Q: What does band alignment in G0W0 (on r2SCAN's bands) give for TbBi₂O₄Br(100) (space group P4/mmm) (remark: 4f levels left out)?
A: The G₀W₀ ionisation potential (IP) is 6.26 eV and the electron affinity χ at the G_0W_0 level is 3.59 eV.